{"formula": "InGa3B4Se8", "sg": "P3m1", "xc": "HSE06+D3", "calculated bandgap energy [eV]": 0.86}
{"formula": "Ga5N4P", "sg": "I-4m2", "case": "+1% biaxial strain in the (001) plane, other dimensions held", "xc": "SevenNet-0 (machine-learned potential)", "strain energy [meV atom⁻¹]": 2.330, "mean biaxial stress (tension positive) [GPa]": 2.726}
{"formula": "AlBiSiS", "sg": "P3m1", "xc": "sX-LDA", "calculated bandgap energy [eV]": 0.24}
{"formula": "Co3Ni3GeSi5", "sg": "Pmm2", "case": "-1% (001) biaxial strain", "xc": "r²SCAN", "electronic DOS in a window of about ±0.4 eV centered on the Fermi energy [states/eV per atom]": 0.283, "spin polarization around the Fermi energy [%]": -27.42, "maximum spin magnetic moment on a single atom [μ_B]": 0.664}
{"formula": "TiV2W", "sg": "Immm", "xc": "HSE", "average volume per atom [Å³/atom]": 14.7}
{"formula": "SrAgZn", "sg": "P-62m", "xc": "HSE", "electronic DOS in a window of about ±0.2 eV centered on the Fermi energy [states/eV per atom]": 0.544}
{"formula": "C6H14Cl2N2O2Zn", "sg": "P-1", "case": "P = 3 GPa", "xc": "HSE06+D3(BJ)", "calculated smallest direct gap [eV]": 5.681}
{"formula": "ScAgSe2", "sg": "P-3m1", "case": "+2.25% biaxial strain in the (10-10) plane", "xc": "HSE", "calculated bandgap energy [eV]": 1.42}